First-principles data

Formula; Space group; Case; Method; Remark; Result
dissociation of adsorbed AlHF₂ into adsorbed AlHF and F on W(110); -; -; optB88-vdW//rev-vdW-DF2; this method puts whole depositions too far uphill; energy change of the surface reaction, each species adsorbed on its own 0.39 eV
tetragonal Al₃Ta (tantalum trialuminide); I4/mmm; O interstitial (Oᵢ), D022 structure; LAK + defect scattering theory; "not checked against measurements; only the initial slope, as a whole at.% may add far less; spin-orbit coupling would change it; another form has nearly the same energy"; average residual resistivity per at.% over crystal directions, dilute limit 17.0 μΩ cm per at.%